DFT results

Crystal  Space group  Method  Result
Mn3Rh4Si  I4/mmm, tetragonal  DFT-r2SCAN  imaginary part of the interband dielectric function at 0.5 eV 39; imaginary part of the interband dielectric function at 0.75 eV 30; imaginary part of the interband dielectric function at 1 eV 31; imaginary part of the interband dielectric function at 1.25 eV 29; imaginary part of the interband dielectric function at 1.5 eV 27; imaginary part of the interband dielectric function at 2 eV 19
NbSn  Cmcm  DFT-r2SCAN  imaginary part of the interband dielectric function at 0.5 eV 51; imaginary part of the interband dielectric function at 0.75 eV 35; imaginary part of the interband dielectric function at 1 eV 33; imaginary part of the interband dielectric function at 1.25 eV 27; imaginary part of the interband dielectric function at 1.5 eV 26; imaginary part of the interband dielectric function at 2 eV 23
AuCuTa2  Pmm2, orthorhombic  DFT-r2SCAN  imaginary part of the interband dielectric function at 0.5 eV 32; imaginary part of the interband dielectric function at 0.75 eV 30; imaginary part of the interband dielectric function at 1 eV 27; imaginary part of the interband dielectric function at 1.25 eV 27; imaginary part of the interband dielectric function at 1.5 eV 25; imaginary part of the interband dielectric function at 2 eV 21
NRuZr6  P-1, triclinic  DFT-r2SCAN  imaginary part of the interband dielectric function at 3 eV 17; imaginary part of the interband dielectric function at 5 eV 8.1
AgMg4Zr  P4/mmm, tetragonal  DFT-r2SCAN  imaginary part of the interband dielectric function at 3 eV 14; imaginary part of the interband dielectric function at 5 eV 2.1
A-site-ordered perovskite Cu3Mn4O12Tm  -  r²SCAN+U  imaginary part of the interband dielectric function at 3 eV 6.0; imaginary part of the interband dielectric function at 5 eV 6.3
NiP2RuSc  I-4m2, tetragonal  DFT-r2SCAN  imaginary part of the interband dielectric function at 3 eV 12; imaginary part of the interband dielectric function at 5 eV 8.2
O9RhSr3Ti2  P-3m1, trigonal  DFT-r2SCAN  imaginary part of the interband dielectric function at 3 eV 2.8; imaginary part of the interband dielectric function at 5 eV 7.6
BaGe2NiPd  I-4m2, tetragonal  DFT-r2SCAN  imaginary part of the interband dielectric function at 3 eV 8.4; imaginary part of the interband dielectric function at 5 eV 6.6
Ag5Te6  C2/m, monoclinic  r²SCAN+rVV10  imaginary part of the interband dielectric function at 3 eV 1.5; imaginary part of the interband dielectric function at 5 eV 6.8
AlBaCaCu  R3m, rhombohedral  r²SCAN+rVV10  imaginary part of the interband dielectric function at 3 eV 3.2; imaginary part of the interband dielectric function at 5 eV 3.9
Cu4Ge2Mn3  P-62m, hexagonal  DFT-r2SCAN  imaginary part of the interband dielectric function at 3 eV 11; imaginary part of the interband dielectric function at 5 eV 11
AlPdRhZr  F-43m, cubic  DFT-r2SCAN  imaginary part of the interband dielectric function at 0.5 eV 62; imaginary part of the interband dielectric function at 0.75 eV 45; imaginary part of the interband dielectric function at 1 eV 34; imaginary part of the interband dielectric function at 1.25 eV 15; imaginary part of the interband dielectric function at 1.5 eV 12; imaginary part of the interband dielectric function at 2 eV 9.7
HfRh2  Cmmm, orthorhombic  DFT-r2SCAN  imaginary part of the interband dielectric function at 0.5 eV 59; imaginary part of the interband dielectric function at 0.75 eV 46; imaginary part of the interband dielectric function at 1 eV 30; imaginary part of the interband dielectric function at 1.25 eV 25; imaginary part of the interband dielectric function at 1.5 eV 28; imaginary part of the interband dielectric function at 2 eV 23
BiCaLaO  P4/nmm, tetragonal  r²SCAN+rVV10  imaginary part of the interband dielectric function at 3 eV 17; imaginary part of the interband dielectric function at 5 eV 6.2
TiNb2B2  P4/mbm  DFT-r2SCAN  imaginary part of the interband dielectric function at 3 eV 15; imaginary part of the interband dielectric function at 5 eV 12
Nb4Ru5Zn  P4/mmm, tetragonal  DFT-r2SCAN  imaginary part of the interband dielectric function at 3 eV 29; imaginary part of the interband dielectric function at 5 eV 16
AgHf2Zn16  R3m, rhombohedral  DFT-r2SCAN  imaginary part of the interband dielectric function at 3 eV 27; imaginary part of the interband dielectric function at 5 eV 6.8
B2Rh5Sc2Si  P4/mbm, tetragonal  DFT-r2SCAN  imaginary part of the interband dielectric function at 3 eV 13; imaginary part of the interband dielectric function at 5 eV 12
Ge3Mg5  I4/mcm, tetragonal  DFT-r2SCAN  imaginary part of the interband dielectric function at 0.5 eV 44; imaginary part of the interband dielectric function at 0.75 eV 33; imaginary part of the interband dielectric function at 1 eV 16; imaginary part of the interband dielectric function at 1.25 eV 12; imaginary part of the interband dielectric function at 1.5 eV 19; imaginary part of the interband dielectric function at 2 eV 31
RhZn4  I4/m, tetragonal  DFT-r2SCAN  imaginary part of the interband dielectric function at 0.5 eV 32; imaginary part of the interband dielectric function at 0.75 eV 39; imaginary part of the interband dielectric function at 1 eV 22; imaginary part of the interband dielectric function at 1.25 eV 22; imaginary part of the interband dielectric function at 1.5 eV 24; imaginary part of the interband dielectric function at 2 eV 20
Heusler Cu2InZr  -  DFT-r2SCAN  imaginary part of the interband dielectric function at 0.5 eV 0.63; imaginary part of the interband dielectric function at 0.75 eV 4.0; imaginary part of the interband dielectric function at 1 eV 8.9; imaginary part of the interband dielectric function at 1.25 eV 13; imaginary part of the interband dielectric function at 1.5 eV 17; imaginary part of the interband dielectric function at 2 eV 16
InIrTi4  C2/m, monoclinic  DFT-r2SCAN  imaginary part of the interband dielectric function at 3 eV 15; imaginary part of the interband dielectric function at 5 eV 9.7
Ga3IrSc2  P63/mmc, hexagonal  DFT-r2SCAN  imaginary part of the interband dielectric function at 3 eV 15; imaginary part of the interband dielectric function at 5 eV 12